Calculated properties

## dissociative electron ionisation of an isolated SiH(NH₂)₃ molecule into SiH(NH₂)₂⁺, neutral NH₂ and 2 outgoing electrons
ωB97M-V//ωB97X-D3(BJ) results
remark: not checked against measurements
thermochemical threshold Eth(0 K): 10.52 eV

## isolated Co⁰–Lu⁰ atom pair, lowest electronic state found, head-on collision, by centre-of-mass energy
scalar-relativistic CCSD(T) results
remark: not checked against measurements
closest-approach distance at 1 eV: 1.655 Å

## HfZrO4 (Pc), W on Hf's site, net spin 3 μB at charge -1 and 2 μB at charge -2
HISS results
remark: one charge is never the lowest (negative U); the host also self-traps holes; such values missed their lab check
photon energy of vertical emission on hole capture at charge -2, if radiative: 4.64 eV

## CoSi2 (Fm-3m), free-standing 0.61 nm thick (111) film, 6 atomic layers, both faces Si-terminated and cut 0.77 Å above the next Co layer, with 8.2 O atoms/nm² adsorbed in an ordered layer on the top face, 300 K, current along [10-1], by projection on atomic spheres
r2SCAN meta-GGA results
fraction of the ballistic conductance carried by the adsorbed O atoms: 5.9 %
fraction of the ballistic conductance carried by layer 1 from the top (Si): 4.4 %
fraction of the ballistic conductance carried by layer 2 from the top (Co): 33.6 %
fraction of the ballistic conductance carried by layer 3 from the top (Si): 4.7 %
fraction of the ballistic conductance carried by layer 4 from the top (Si): 4.0 %
fraction of the ballistic conductance carried by layer 5 from the top (Co): 40.4 %

## clean p(2×2)-reconstructed Si(100) surface with buckled dimers, etch step CH3Cl(g) → CH3 (on 1 Si) + Cl (on 1 Si) (CH3Cl breaking its C-Cl bond), 1.18 nm² cell
transition-state theory on r2SCAN+rVV10 results
remark: not checked against measurements
base-10 logarithm of the forward rate constant in s⁻¹ at 25 °C, with the adsorbed state as the initial state: 10.6
base-10 logarithm of the forward rate constant in s⁻¹ at 250 °C, with the adsorbed state as the initial state: 11.5
base-10 logarithm of the forward rate constant in s⁻¹ at 600 °C, with the adsorbed state as the initial state: 12.0

## HBr(ads) on clean Rh(111), coverage 1.01 per nm², reacted: split into Br (on Rh) and H (on Rh), 1 Br-H bond opened
RPBE results
remark: the same calculation in r2SCAN+rVV10 missed its lab check; other products may be lower
reaction energy for chemisorption from the gas, with reaction at the surface (negative = exothermic): -1.57 eV

## HNMe2 adsorbed on amorphous Si3N4 with 4.3 NH2 and 4.3 NH per nm², coverage 0.86 per nm², intact
r2SCAN+rVV10 results
remark: one small patch, and a learned potential made the glass; the surface is metastable, as it has a lower form
total Bader charge summed over the adsorbate atoms, net of nuclear charge: -0.01 e
adsorption-induced vacuum level shift: -0.29 eV

## gas-phase reaction SnI4 + H2O → SnI3(OH) + HI
ωB97M(2)//PBE0-D3(BJ) results
remark: not checked against measurements; the barrier from the reactants' complex may be much higher
single-step enthalpy barrier at 298 K from separated reactants: 90.7 kJ/mol

## cleavage of the Ga–Sb bond by HBr in water for the GaCl₂(H₂O)-SbH₂ cluster model of GaSb, 3 further explicit waters, etchant at 1 mol/L, its parts already together, a path on which the metal first binds the new group
LC-ωPBE-D3(BJ)/SMD//B3LYP-D4 results
remark: this method missed its lab check; the metal has fewer neighbors than in many solids, so may react far more easily than its film; the metal may hold too few waters; ωB97M-V's barriers on metals are below measured ones
ΔG‡(25 °C, largest rise from reactants or any earlier minimum): 60.6 kJ/mol
log10 of the reaction rate per bond in 1/s from the Eyring equation at 25 °C with the preassociated etchant complex at 1 M: 2.2

## the reaction SiFN(CH3)2* → SiN(CH3)2* + F* on Si-terminated TaSi2(10-12)
harmonic transition-state theory on RPBE//rev-vdW-DF2 results
log10(k1/s⁻¹), forward step, T = 200 °C: 5.4
log10(k1/s⁻¹), forward step, T = 300 °C: 6.9
log10(k1/s⁻¹), forward step, T = 400 °C: 8.0
log10 of the reverse rate constant in s⁻¹ at 300 °C, per site at unit coverages: 4.5

## the reaction CHNH2* → NH2* + CH* on Cu(111)
rev-vdW-DF2 results
breaking C-N bond distance at the TS: 2.10 Å
magnitude of the TS imaginary frequency with the slab atoms held fixed: 344 cm-1
Q_ads^TS (Bader, net): -0.68 e
zero-point energy correction to the forward activation energy: -0.09 eV

## (101)-oriented α-cristobalite SiO₂ with a single-silanol surface concentration of 4.9 × 10¹⁴ cm⁻², Mo atom (in C6H16MoN3; bonded to 3 N, and to O of the surface) of the adsorbed product of the step O-Mo(NtBu)2(NMe2)* → O-Mo(NtBu)(NMe2)(NH)* + Me2C=CH2 (earlier: Mo(NtBu)2(NMe2)2 binds at O-H and loses NMe2 as HNMe2), coverage 0.61 per nm²
PBEsol ΔSCF on r2SCAN+rVV10 geometries results
remark: its lab check passed, but had no case like this; its calibration, in a metal, may not carry over; the product may have lower forms; less sure for a transition metal in a compound
Mo 3d5/2 core ionization energy (relative to the vacuum level of the surface with no adsorbate, calibrated using one experimental peak): 236.16 eV

## Ni on Ta(110) in pseudomorphic registry
rev-vdW-DF2 results
remark: the same calculation in r2SCAN+rVV10 missed its lab check on wetting
energy cost per film atom of growing monolayer 1 from strain-free bulk metal (negative when wetting is favoured): -0.35 eV
energy change per atom on transferring metal from its unstrained bulk to monolayer 2: 0.68 eV
energy change per atom on transferring metal from its unstrained bulk to monolayer 3: 0.36 eV
surface energy change Δγ at 1 ML, with the film metal referenced to its bulk: -0.73 J m-2
energy cost per atom of placing the first monolayer in the second layer, with the substrate's top layer above it: 0.50 eV

## amorphous SiOCN with 11% H (modelled as Si40O40N18C10H14), reaction Si-N + HCl → Si-Cl + H-N of one molecule with one Si-N bond, at one 1.72 Å bond picked as typical, with the attacked Si bonded to 2 O and 2 N, and the leaving N to 3 Si at angles of 122° and 127° to the bond
PBE0-D3(BJ) on r2SCAN+rVV10 geometries results
remark: not checked against measurements; the glass is a bond-switching model
initial-state energy (molecule next to the bond) referenced to the free gas and the bare glass: 0.53 eV

## Ni substituting for Si at the (111) twin boundary in MnP-type NiSi, substituting for Si 1.6 Å from the boundary plane, one antisite atom per 1.14 nm²
r2SCAN meta-GGA results
remark: not checked against measurements
solute segregation energy, referenced to a substitutional site in bulk NiSi (negative values favour segregation): 0.29 eV

## reaction cyclo[CH(SiH3)CHCHCHCH]* → (Cp)* + SiH3* on Si/Ti-terminated C54-TiSi2(131) (axes a < b < c)
harmonic transition-state theory on RPBE//rev-vdW-DF2 results
log10(k1/s⁻¹), forward step, T = 200 °C: 7.7
log10(k1/s⁻¹), forward step, T = 300 °C: 8.7
log10(k1/s⁻¹), forward step, T = 400 °C: 9.4
log10 of the reverse rate constant in s⁻¹ at 300 °C, per site at unit coverages: -5.0
common logarithm of the reaction probability per molecule striking the surface from the gas at 300 °C: -4.8

## gas-phase reaction cymene → cyclo[C(C(CH3)2)CHCHC(CH3)CHCH] + H, cymene: p-cymene
r2SCAN-D4//PBE0-D3(BJ) results
remark: not checked against measurements
ΔH_298K of reaction: 332.2 kJ/mol

## amorphous InGaZnO4 of low density (5.53 g/cm³), O atom (bonded to 1 In, 1 Ga and 1 Zn; to 1 In, 2 Ga and 1 Zn without the defect; 2.77 Å from the defect) at an O vacancy (charge 0; the missing O was bonded to 1 In, 1 Ga and 1 Zn; nearest metals Ga at 1.6 Å, In at 1.8 Å, Zn at 1.9 Å, Zn at 3.1 Å and Zn at 3.1 Å)
r2SCAN meta-GGA results
remark: such values missed their lab check; a learned potential made the glass; includes a lasting rearrangement of the glass
¹⁷O QCC (C_Q): 4.62 MHz
electric field gradient asymmetry parameter: 0.31

## Ir(111) (clean surface), S atom (in F3S; bonded to 3 F, and to 3 Ir of the surface) of reacted SF4 (split into F3S (on Ir) and F (on Ir)), coverage 0.98 per nm²
PBEsol ΔSCF on r2SCAN+rVV10 geometries results
remark: its lab check passed, but had no case like this; other products may be lower
S 2p3/2 core-level binding energy (CLBE, Fermi-level reference, aligned to one measured peak): 166.04 eV

## bare W(110) slab, reaction Mo(NtBu)2(NMe2)2 → Mo(NtBu)(NMe2)2* + NtBu* (Mo(NtBu)2(NMe2)2 = bis(tert-butylimido)bis(dimethylamido)molybdenum) at a full inhibitor layer of pyridine (bound by pyridine → C5H4N* + ½ H2; 4.7 per nm²), less one molecule per cell,, 1.48 nm² cell, gas at 10 Pa
transition-state theory on rev-vdW-DF2//r2SCAN+rVV10 results
remark: not checked against measurements; from a constrained structure, not a true saddle; the inhibitors move aside, over an unknown barrier; with estimated vibrations
log10 of the forward rate constant from the adsorbed state (s⁻¹) at 250 °C: -40.5

## GaN (P63mc), perfect basal screw dislocation, Burgers vector 1/3⟨11-20⟩, line along ⟨11-20⟩, core structure: glide set, reconstructed with a double period, dipole array with cores 16 Å apart
HSE06 on r2SCAN geometries results
remark: the same calculation in r2SCAN missed its lab check
excess core energy per unit length over the most stable r2SCAN core structure: 0.214 eV/Å

## amorphous gallium zinc oxide with an atomic Ga:Zn ratio of 2:1, O vacancy holding two H (charge +1; as two H on metals; the missing O was bonded to 2 Ga and 2 Zn; nearest metals Ga at 2.2 Å, Zn at 2.4 Å, Ga at 2.4 Å, Zn at 2.6 Å and Ga at 3.6 Å)
r2SCAN meta-GGA results
remark: not checked against measurements; a learned potential made the glass; this form is never the stable one in HSE06
second-moment width √M2 of the full In, Ga and H ESR hyperfine envelope: 16.7 mT
root-mean-square width of the entire electron spin resonance spectrum arising from indium, gallium and hydrogen hyperfine interactions (neglecting the nucleus that broadens it most): 6.5 mT
fractional spin participation ratio in a supercell of approximately 170 atoms: 0.037

## bare Ru(0001) slab, reaction Ru(dmbd)(CO)3 → Ru(dmbd)(CO)3* (between the inhibitors; Ru(dmbd)(CO)3 = tricarbonyl(2,3-dimethylbutadiene)ruthenium) at a full inhibitor layer of aniline (bound by aniline → C6H6N* + ½ H2; 1.9 per nm²), 1.57 nm² cell, gas at 10 Pa
transition-state theory on r2SCAN+rVV10 results
remark: not checked against measurements; from a constrained structure, not a true saddle; other bonds change too; the top may be a constrained point on the way into the layer; with estimated vibrations
log10 of the net rate per site in s⁻¹ at 150 °C, for this reaction in the absence of competing ones: 2.5
log10 of the net rate per site in s⁻¹ at 250 °C, for this reaction in the absence of competing ones: 1.5
log10 of the net rate per site in s⁻¹ at 350 °C, for this reaction in the absence of competing ones: 0.9

## gas-phase dissociative ionization e⁻ + AsMe2(NHMe) → AsMe(NHMe) + CH3⁺ + 2 e⁻
r2SCAN-D4//ωB97X-D3(BJ) results
remark: not checked against measurements
thermochemical threshold Eth(0 K): 12.50 eV

## amorphous In-Ga-Zn oxide (In:Ga:Zn = 1:2:1), O atom (neighbours Ga at 1.89 Å (which has 4 O), In at 2.22 Å (5 O), In at 2.23 Å (5 O), In at 2.44 Å (6 O); 1.75 Å from the defect) at an O vacancy (charge +2; the missing O was bonded to 2 In and 1 Ga; nearest metals Ga at 2.0 Å, In at 2.0 Å, In at 2.9 Å, In at 3.4 Å and Ga at 3.5 Å), 1 eV broadening, energy scale calibrated to ZnO's measured peak
r2SCAN with half a core hole results
remark: such values missed their lab check; a learned potential made the glass; includes a lasting rearrangement of the glass
O K-edge onset energy (σ = 0.25 Mb): 531.78 eV
centroid energy of the O K-edge absorption spectrum between 528 and 548 eV: 538.29 eV
1st peak energy in O K-XANES (of 2 peaks): 533.3 eV
E_peak (O K-edge XAS, 2nd of 2 peaks): 536.6 eV

## bare Mo(110), reaction HfCl4 → HfCl3* + Cl* at a full inhibitor layer of (dimethylamino)trimethylsilane (bound by SiMe3(NMe2) → SiC5H14N* + ½ H2; 2.0 per nm²), 1.54 nm² cell, gas at 10 Pa
transition-state theory on rev-vdW-DF2//r2SCAN+rVV10 results
remark: not checked against measurements; from a constrained structure, not a true saddle; other bonds change too; the inhibitors move aside, over an unknown barrier; the rate leaves out the wait in a deeper state, so may be far too fast; the top may be a constrained point on the way into the layer; with estimated vibrations
Arrhenius activation energy of the reaction from the adsorbed state at 250 °C: 0.30 eV
log10 of the forward rate constant from the adsorbed state (s⁻¹) at 250 °C: 9.1
log10 of the backward rate constant (s⁻¹) at 250 °C: -1.7
log10 of the reaction probability at 250 °C: -4.8

## isolated Br⁰–Lu⁰ atom pair, lowest electronic state found, spin-unrestricted
scalar-relativistic CCSD(T) results
remark: unlike r2SCAN's
number of unpaired electrons (nα − nβ) at r = 1 Å: 2

## GeSi₃ (P4̄m2, tetragonal), Cuᵢ, an ordered alloy
DD-RSH-CAM results
remark: a lower state may be missing; a less sure level; may be too deep; less sure for a partly filled d or f shell; this method missed its lab check
E(+/0) - E_VBM: 0.77 eV
E_CBM - E(+/0): 0.12 eV

## Ni₄Sc₃Ge₄ (Immm, orthorhombic), r2SCAN structure, axes a < b < c
GGA-PBEsol results
mean Fermi velocity vF: 3.08 ×10⁵ m/s

## aqueous acid attack by H₃O⁺ on cluster-modeled low-k organosilicate (Si(CH₃)₂(OH)-OSiH₃) with hydrolytic Si-O bond rupture, 3 further explicit waters, etchant at 1 mol/L, an alternative to the lowest path found, direct path with no adduct
ωB97M-V/SMD//B3LYP-D4 results
remark: this method missed its lab check; probably too high, as the hydronium must stay beside the bond
ΔG‡(25 °C, largest rise from reactants or any earlier minimum): 100.6 kJ/mol

## RuAl(110)/Pca2_1-HfO₂(001)/RuAl(110) heterostructure under short-circuit boundary conditions, 8 cation planes thick, CsCl-type RuAl strained to fit the film, abrupt single-domain model, polarization counted from cubic fluorite
LDA on r2SCAN+rVV10 geometries results
remark: not checked against measurements
out-of-plane electric field Ez inside the film (negative if antiparallel to P): 2.4 MV/cm

## B20 RuSi, S_Si
DD-RSH-CAM results
remark: a further charge may be stable; this method missed its lab check
lowest stable net charge: 0.00 e